Simulation summary

crystal & case & functional & remark & sum of the Bader charges of the atoms from the gas phase (products adsorbed) [e] \\
\hline
α-cristobalite SiO₂(101) surface with a coverage of 4.9 F/nm² & etch step (*O)3SiF + ClF3(g) → (*O)2SiF2 + *OClF2 (ClF3 breaking the Si-O back bond), 1.63 nm² cell & r2SCAN+rVV10 & charges from the smooth valence density & -0.43 \\